r2SCAN+U+rVV10 run on BaMnCl6 [C2/c] finished: mean atoms-in-molecules (AIM) charge on Ba = 1.63 e, mean atoms-in-molecules (AIM) charge on Mn = 1.66 e, mean atoms-in-molecules (AIM) charge on Cl = -0.55 e
r2SCAN+rVV10 run on monoclinic Ra₅GeBr₅ [C2/m] finished: mean atoms-in-molecules (AIM) charge on Ra = 1.35 e, mean atoms-in-molecules (AIM) charge on Ge = -2.26 e, mean atoms-in-molecules (AIM) charge on Br = -0.90 e
r2SCAN meta-GGA run on trigonal TlSr₃Li₂ [P-3m1] finished: mean atoms-in-molecules (AIM) charge on Sr = 1.11 e, mean atoms-in-molecules (AIM) charge on Tl = -3.27 e
r2SCAN meta-GGA run on kagome SnFe finished: mean atoms-in-molecules (AIM) charge on Fe = 0.02 e, mean atoms-in-molecules (AIM) charge on Sn = -0.02 e
r2SCAN+rVV10 run on tetragonal Zn₂PI [I-42d] finished: mean atoms-in-molecules (AIM) charge on Zn = 0.68 e, mean atoms-in-molecules (AIM) charge on P = -0.87 e, mean atoms-in-molecules (AIM) charge on I = -0.48 e
r2SCAN meta-GGA run on hexagonal In₃Zr₁₀Sb₃ [P-62m] finished: mean atoms-in-molecules (AIM) charge on Zr = 1.03 e, mean atoms-in-molecules (AIM) charge on In = -1.63 e, mean atoms-in-molecules (AIM) charge on Sb = -1.80 e
r2SCAN+U run on monoclinic NpTlRb₂Br₆ [P2₁/c] finished: mean atoms-in-molecules (AIM) charge on Rb = 0.87 e, mean atoms-in-molecules (AIM) charge on Tl = 0.70 e, mean atoms-in-molecules (AIM) charge on Np = 1.99 e, mean atoms-in-molecules (AIM) charge on Br = -0.74 e
r2SCAN meta-GGA run on RhPt2Al3 [P4/mmm] finished: mean atoms-in-molecules (AIM) charge on Rh = -2.17 e, mean atoms-in-molecules (AIM) charge on Pt = -2.10 e, mean atoms-in-molecules (AIM) charge on Al = 2.13 e
r2SCAN+U run on Cu3Cr4O12 [Im-3] finished: mean atoms-in-molecules (AIM) charge on Cu = 1.29 e, mean atoms-in-molecules (AIM) charge on Cr = 2.08 e, mean atoms-in-molecules (AIM) charge on O = -1.02 e
r2SCAN meta-GGA run on orthorhombic Pd₂Mg₂La₃Si₄ [Immm] finished: mean atoms-in-molecules (AIM) charge on La = 1.57 e, mean atoms-in-molecules (AIM) charge on Mg = 1.50 e, mean atoms-in-molecules (AIM) charge on Pd = -1.10 e, mean atoms-in-molecules (AIM) charge on Si = -1.38 e
r2SCAN+U run on rhombohedral PbMnSe₂O₈ [R32] finished: mean atoms-in-molecules (AIM) charge on Pb = 1.54 e, mean atoms-in-molecules (AIM) charge on Mn = 1.64 e, mean atoms-in-molecules (AIM) charge on Se = 2.94 e, mean atoms-in-molecules (AIM) charge on O = -1.13 e
r2SCAN meta-GGA run on monoclinic Al₃Au₅Ag₂ [C2/c] finished: mean atoms-in-molecules (AIM) charge on Ag = 0.07 e, mean atoms-in-molecules (AIM) charge on Au = -1.12 e, mean atoms-in-molecules (AIM) charge on Al = 1.82 e